Simulation summary

r²SCAN run on diamond-cubic Ge [Fd-3m], Nb on Ge's site, neutral, 1 unpaired electron, Nb relaxed off the site, like an interstitial beside a vacancy (remark: rough, as its electronic state depends on the k-points) finished: on-site force constant of Nb (softest direction) = 10.9 eV/Å², on-site force constant of Nb (intermediate direction) = 11.5 eV/Å², on-site force constant of Nb (stiffest direction) = 15.7 eV/Å²